Simulation summary

Task: estimate the DFT (r2SCAN) result for Zr4Ru5Al in P4/mmm, no. 123.
Answer: interband ε_2 at 0.5 eV 23, interband ε_2 at 0.75 eV 20, interband ε_2 at 1 eV 21, interband ε_2 at 1.25 eV 25, interband ε_2 at 1.5 eV 24 and interband ε_2 at 2 eV 20

Task: estimate the DFT (r2SCAN) result for Y3RhIn3Ge2 in P-62m, no. 189.
Answer: interband ε_2 at 3 eV 16 and interband ε_2 at 5 eV 7.7

Q: What does DFT (r2SCAN) give for MgPt6Sb in P4/mmm?
A: The interband ε_2 at 3 eV is 19 and the interband ε_2 at 5 eV is 6.6.

Task: estimate the DFT (r2SCAN) result for Ba2SnGe3 in Fmmm.
Answer: interband ε_2 at 0.5 eV 43, interband ε_2 at 0.75 eV 33, interband ε_2 at 1 eV 19, interband ε_2 at 1.25 eV 13, interband ε_2 at 1.5 eV 11 and interband ε_2 at 2 eV 9.3

Task: estimate the DFT (r2SCAN) result for YbAl2Si2O8 in P-3c1, no. 165.
Answer: interband ε_2 at 3 eV 1.0 and interband ε_2 at 5 eV 0.06

Q: What does DFT (r2SCAN) give for Y2ScCu3Ga4 in P-4m2, no. 115?
A: The interband ε_2 at 0.5 eV is 67, the interband ε_2 at 0.75 eV is 38, the interband ε_2 at 1 eV is 32, the interband ε_2 at 1.25 eV is 32, the interband ε_2 at 1.5 eV is 27 and the interband ε_2 at 2 eV is 19.

Q: What does r²SCAN+rVV10 give for ScTlPo2 in R-3m, no. 166?
A: The interband ε_2 at 0.5 eV is 0.01, the interband ε_2 at 0.75 eV is 0.10, the interband ε_2 at 1 eV is 0.31, the interband ε_2 at 1.25 eV is 0.67, the interband ε_2 at 1.5 eV is 4.5 and the interband ε_2 at 2 eV is 9.1.

Task: estimate the DFT (r2SCAN) result for Ca5Ga2 in Ibam.
Answer: interband ε_2 at 0.5 eV 28, interband ε_2 at 0.75 eV 32, interband ε_2 at 1 eV 31, interband ε_2 at 1.25 eV 28, interband ε_2 at 1.5 eV 30 and interband ε_2 at 2 eV 17

Q: What does DFT (r2SCAN) give for Sr2Ir3AuSb4 in P-4m2, no. 115?
A: The interband ε_2 at 0.5 eV is 55, the interband ε_2 at 0.75 eV is 41, the interband ε_2 at 1 eV is 26, the interband ε_2 at 1.25 eV is 21, the interband ε_2 at 1.5 eV is 17 and the interband ε_2 at 2 eV is 9.1.

Task: estimate the DFT (r2SCAN) result for Fe3Sn in I4/mmm.
Answer: interband ε_2 at 3 eV 13 and interband ε_2 at 5 eV 7.3

Task: estimate the DFT (r2SCAN) result for Mg4Ag15Sn in P4/mmm, no. 123.
Answer: interband ε_2 at 3 eV 5.3 and interband ε_2 at 5 eV 3.6

Q: What does DFT (r2SCAN) give for Ta4Ga2C in Pbam, no. 55?
A: The interband ε_2 at 0.5 eV is 40, the interband ε_2 at 0.75 eV is 33, the interband ε_2 at 1 eV is 22, the interband ε_2 at 1.25 eV is 20, the interband ε_2 at 1.5 eV is 21 and the interband ε_2 at 2 eV is 20.

Q: What does DFT (r2SCAN) give for CaPdCuAs2 in I-4m2, no. 119?
A: The interband ε_2 at 3 eV is 11 and the interband ε_2 at 5 eV is 6.6.

Task: estimate the DFT (r2SCAN) result for Ba3Bi2InO9 in P-3m1, no. 164.
Answer: interband ε_2 at 0.5 eV 0.00, interband ε_2 at 0.75 eV 0.00, interband ε_2 at 1 eV 0.00, interband ε_2 at 1.25 eV 0.44, interband ε_2 at 1.5 eV 3.1 and interband ε_2 at 2 eV 1.1

Task: estimate the DFT (r2SCAN) result for Ba3RhC4 in C2/m, no. 12.
Answer: interband ε_2 at 3 eV 4.7 and interband ε_2 at 5 eV 4.5

Task: estimate the DFT (r2SCAN) result for Zr2PtAuAl2 in P-6m2, no. 187.
Answer: interband ε_2 at 3 eV 12 and interband ε_2 at 5 eV 9.9

Q: What does DFT (r2SCAN) give for Ba3Ag9Al2 in Immm, no. 71?
A: The interband ε_2 at 3 eV is 5.3 and the interband ε_2 at 5 eV is 4.1.

Task: estimate the DFT (r2SCAN) result for Ti4FeIr5 in P4/mmm, no. 123.
Answer: interband ε_2 at 3 eV 27 and interband ε_2 at 5 eV 13

Task: estimate the r²SCAN+rVV10 result for Sr2IrGa in R3m, no. 160.
Answer: interband ε_2 at 0.5 eV 87, interband ε_2 at 0.75 eV 33, interband ε_2 at 1 eV 13, interband ε_2 at 1.25 eV 8.0, interband ε_2 at 1.5 eV 5.8 and interband ε_2 at 2 eV 10

Task: estimate the DFT (r2SCAN) result for Ca3RhGa3 in C2/m, no. 12.
Answer: interband ε_2 at 0.5 eV 55, interband ε_2 at 0.75 eV 33, interband ε_2 at 1 eV 24, interband ε_2 at 1.25 eV 24, interband ε_2 at 1.5 eV 23 and interband ε_2 at 2 eV 14

Task: estimate the DFT (r2SCAN) result for ScHfAl in I4mm, no. 107.
Answer: interband ε_2 at 3 eV 14 and interband ε_2 at 5 eV 7.7

Task: estimate the DFT (r2SCAN) result for Y3Pd4In4 in Immm.
Answer: interband ε_2 at 0.5 eV 85, interband ε_2 at 0.75 eV 50, interband ε_2 at 1 eV 36, interband ε_2 at 1.25 eV 25, interband ε_2 at 1.5 eV 19 and interband ε_2 at 2 eV 14

Q: What does r²SCAN+rVV10 give for PdAuTe4 in C2/m?
A: The interband ε_2 at 3 eV is 6.7 and the interband ε_2 at 5 eV is 4.0.

Task: estimate the DFT (r2SCAN) result for Ni3Zn in Pmmn, no. 59.
Answer: interband ε_2 at 3 eV 9.0 and interband ε_2 at 5 eV 7.6